First-principles data

crystal  symmetry  theory  enthalpy of formation [eV/atom]
LaYCu2In6  Amm2  r2SCAN meta-GGA  -0.42